Simulation summary

MgUHf22O24N16 (P1, No. 1), (001) surface plane by r2SCAN meta-GGA => specific surface energy 1.28 J/m2
Fe3CuAl4 (P4/mmm, No. 123) by r2SCAN meta-GGA => maximum local magnetic moment 2.19 μ_B, magnetization 0.00 T, magnitude of the spin polarization at the Fermi level 0.00 %, FM stabilisation energy against the most favourable competing order -64 meV per magnetic atom
GaIrV2O8 (Pnnm) by r2SCAN+U => E_form -1.98 eV atom⁻¹
AgSbO3 (Cmcm, No. 63) by SCAN => density 7.37 g/cm3
W2Co (P42/mnm, No. 136), dilute Cu impurity by r2SCAN meta-GGA => solution energy of Cu relative to its pure element 0.33 eV, ΔH_sol(Cu) at saturation 0.33 eV, lattice volume change per dissolved copper atom 0.8 Å³, heat of solution at saturation minus that from the element 0.00 eV
Ga3Al2O6(AsO4) (C2/m, No. 12) by r2SCAN+rVV10 => E_form -2.33 eV atom⁻¹
Y2Pt5Ga4 (P-3m1, No. 164) by MS2 => net magnetization 0.00 μB per atom
MgTiN2 (R-3m, No. 166) by r2SCAN meta-GGA => volume per atom 9.8 Å3/atom
Sr2Ca(SO4)F4 (Pmma, No. 51), (121) surface plane by r2SCAN meta-GGA => specific surface energy 0.48 J/m2
Mn5Si3-type Zr5Si3 (P63/mcm, No. 193), (10-12) surface plane by r2SCAN meta-GGA => workfunction 3.80 eV
TiSi2N4 (P63/mmc, No. 194) by r2SCAN meta-GGA => E_form -1.23 eV atom⁻¹
K7Na8MoC16 (Pm, No. 6) by r2SCAN meta-GGA (remark: the magnetic order is undecided) => net magnetization 0.03 μB per atom